formula & symmetry & system & method & remark & result \\
\hline
trigonal Sn₇Ge₄Si & P3m1 & neutral antisite Si on the Ge sublattice (site 1 of 4), 36-atom cell, from the pure elements & r2SCAN+SOC & doubtful: it includes the strain energy of another functional's geometry & formation energy 0.28 eV \\
In2BiSbS4 & P2/m & - & PBEsol & - & calculated band gap 0.00 eV \\
rhombohedral Y₂PtTe(112̄0) & R3̄m & 6.1 Å film & HSE06 & - & electron affinity 3.11 eV \\
monoclinic Ba₂Ca₃Ag₂ & C2/m & - & PET-MAD-S 1.6 (machine-learned potential) & doubtful: it relaxed to a cell whose proportions differ from the given one's by over 8%; without LO-TO splitting & highest zone-center phonon 164 cm-1 \\
monoclinic Pd₃AgZn & C2/m & - & r2SCAN+SOC & doubtful: it includes the strain energy of another functional's geometry & formation energy -0.30 eV/atom \\
trigonal FeCo₃ & P3̄m1 & Ru at the Fe position, 12.5% Ru & PBEsol+DMFT & - & largest lasting moment of a d shell in the paramagnet 0.648 μB; largest instantaneous moment of a d shell 1.912 μB \\
Ti3AuAl2 & P4/mmm & (110) surface, 8.0 Å film & r²SCAN & - & work function 4.15 eV \\
MgNi2Sb & Fm-3m & Ag substituting for Ni, 1 in 16 & mTASK & - & density of states within about 0.4 eV of the Fermi level 0.388 states/eV per atom \\
monoclinic ordered In₀.₈₇₅Ga₀.₁₂₅Te & C2 & neutral Te vacancy (site 4 of 4), 32-atom cell, from the pure elements & r²SCAN & doubtful: it includes the strain energy of another functional's geometry & formation energy 1.43 eV \\
CaPtGe & Imm2 & - & PET-OMAD-S (machine-learned potential) & - & bulk modulus 92 GPa \\
orthorhombic CaMgCu & Pbcm & Al at the Mg position, 1 in 8 & PBEsol & - & density of states within about 0.4 eV of the Fermi level 0.515 states/eV per atom \\
AlB2-type HfB₂ & P6/mmm & Pd at the Hf position, 1 in 8 & r²SCAN & - & substitution energy 4.95 eV \\
ScCoSn4 & Fmmm & neutral Sn vacancy (site 1 of 2), 24-atom cell, from the pure elements & HSE06 & doubtful: it includes the strain energy of another functional's geometry & formation energy 1.09 eV \\
rhombohedral RhPt₄ & R3̄m & - & PBEsol & - & lowest optical phonon at the zone centre (negative if imaginary) 46.38 cm⁻¹ \\
orthorhombic Ta₈Ga₂AlGeC₄ & Imm2 & - & PET-OMAD-S (machine-learned potential) & - & volume 14.0 Å³/atom \\
orthorhombic RuN₂(001) & Pnnm & 5.3 Å film & HSE06 & doubtful & calculated band gap 0.38 eV \\
orthorhombic Lu₁₂AsPS₈ & Amm2 & - & SOGGA & doubtful: it includes the strain energy of another functional's geometry & formation energy -1.67 eV/atom \\
tetragonal ScCoC₂ & P4/nmm & - & PBEsol & - & volume 9.8 Å³/atom \\
KRuO3 & P21/c & - & r²SCAN & - & magnetic moment 0.20 μB/atom \\
tetragonal ordered Mg₀.₂₅Cd₀.₂₅Hg₀.₂₅Zn₀.₂₅S & I4̄ & - & MACE-MPA-0 (machine-learned potential) & - & bulk modulus 55 GPa \\
monoclinic Ba₂GeTe₅ & Cm & neutral Te vacancy (site 3 of 4), 32-atom cell & vdW-DF & - & density of states within about 0.4 eV of the Fermi level 0.126 states/eV per atom \\
trigonal MoN & P3m1 & In at the Mo position, 1 in 18 & HSE06 & - & density of states within about 0.4 eV of the Fermi level 0.424 states/eV per atom \\
CuAl2O4 & I41/amd & - & PBEsol+DMFT & - & largest lasting moment of a d shell in the paramagnet 0.945 μB; largest instantaneous moment of a d shell 0.975 μB \\
monoclinic Sr₂ZrSnO₆(010) & P2₁/c & 8.7 Å film & HSE06 & - & ionization potential 6.84 eV \\
cubic Hf₃Pb & Pm3̄m & - & HSE06 & - & Poisson's ratio (Hill average) 0.277; longitudinal speed of sound in a polycrystal 3.667 km/s; transverse speed of sound in a polycrystal 2.036 km/s; elastic Debye temperature 239.7 K \\
tetragonal Cr₂Mn₃Al(110) & P4/mmm & 7.9 Å film & PBEsol & doubtful & density of states within about 0.2 eV of the Fermi level 0.915 states/eV per atom; spin polarisation near the Fermi level -31.88 %; largest spin moment on one atom 2.628 μB \\
Fe3Al & I4/mmm & (100) surface, 8.0 Å film & HSE06 & doubtful: the run may have ended in a false, metastable or unconverged electronic or spin state & magnetic moment 2.03 μB/atom \\
tetragonal Yb₄H₄BrCl₃ & I4mm & - & HSE06 & - & formation energy -1.55 eV/atom \\
tetragonal VMoN(100) & P4/nmm & 7.2 Å film & vdW-DF2 & - & work function 4.42 eV \\
tetragonal ordered Hf₀.₈Zr₀.₂Fe & P4/mmm & - & MACE-MPA-0 (machine-learned potential) & - & shear modulus (Hill average) 78.56 GPa; Young's modulus (Hill average) 199.7 GPa; elastic constant C11 272.9 GPa; elastic constant C12 80.79 GPa; elastic constant C13 81.30 GPa; elastic constant C33 273.6 GPa \\
monoclinic NbW₄S₈Se₂ & Cm & freestanding sheet, 1 layer & LDA & - & density of states within about 0.2 eV of the Fermi level 0.262 states/eV per atom \\
Ti3Pt & Pm-3n & Ge substituting for Ti, 1 in 24 & HSE03 & - & density of states within about 0.4 eV of the Fermi level 0.859 states/eV per atom \\